Calculated properties

HfZrSiGeO8 (I-4m2); MACE-MPA-0 (machine-learned potential); shear modulus (Hill average): 86.21 GPa; Young's modulus (Hill average): 226.2 GPa; elastic constant C11: 348.4 GPa; elastic constant C12: 72.73 GPa; elastic constant C13: 140.8 GPa; elastic constant C33: 432.0 GPa
ordered Al0.5In0.5N (P-4m2, no. 115); PBEsol+D3; shear modulus (Hill average): 70.45 GPa; Young's modulus (Hill average): 184.4 GPa; highest zone-centre vibration of the computed cell: 658.9 cm⁻¹; energy of mixing from InN and AlN in the F-43m structure: 54.04 meV/atom; Poisson's ratio (Hill average): 0.309; longitudinal speed of sound in a polycrystal: 6.791 km/s
LuO8Ta2Y (P2, no. 3); GGA-PBE; shear modulus (Hill average): 45.08 GPa; Young's modulus (Hill average): 112.4 GPa; highest zone-centre vibration of the computed cell: 792.8 cm⁻¹; energy of mixing from YTaO4 and LuTaO4 in the P2/c structure: 4.348 meV/atom; Poisson's ratio (Hill average): 0.247; longitudinal speed of sound in a polycrystal: 4.003 km/s
S2Se3TeZn6 (C2, no. 5); PET-OMAD-S+D3(BJ) (machine-learned potential); shear modulus (Hill average): 28.49 GPa; Young's modulus (Hill average): 75.12 GPa; highest zone-centre vibration of the computed cell: 320.6 cm⁻¹; energy of mixing from Zn2SSe and Zn2TeSe in the P-4m2 structure: 4.008 meV/atom; Poisson's ratio (Hill average): 0.319; longitudinal speed of sound in a polycrystal: 4.488 km/s
zinc blende Si0.5Ge0.5 (F-43m, no. 216); GGA-PBEsol; shear modulus (Hill average): 57.68 GPa; Young's modulus (Hill average): 140.0 GPa; elastic constant C11: 138.8 GPa; elastic constant C12: 52.71 GPa; elastic constant C44: 70.16 GPa; Poisson's ratio (Hill average): 0.213
ordered InSe0.75S0.25 (Pm, no. 6); MACE-MPA-0+D3(BJ) (machine-learned potential); shear modulus (Hill average): 15.05 GPa; Young's modulus (Hill average): 38.01 GPa; Poisson's ratio (Hill average): 0.263
FeHfPb (P-62m, no. 189); SevenNet-0 (machine-learned potential); shear modulus (Hill average): 26.53 GPa; Young's modulus (Hill average): 73.31 GPa; elastic constant C11: 161.8 GPa; elastic constant C12: 89.72 GPa; elastic constant C13: 72.80 GPa; elastic constant C33: 140.3 GPa
Cd2Cl6Mg (P-31m, no. 162); vdW-DF-C09; shear modulus (Hill average): 13.38 GPa; Young's modulus (Hill average): 34.26 GPa; highest zone-centre vibration of the computed cell: 294.4 cm⁻¹; energy of mixing from MgCl2 and CdCl2 in the P-3m1 structure: 4.956 meV/atom; Poisson's ratio (Hill average): 0.280